hybrid DFT (HSE06) gives La3Pd2Ag [R-3c] (remark: doubtful: it includes the strain energy of another functional's geometry) a ΔHf of -0.6 eV per atom.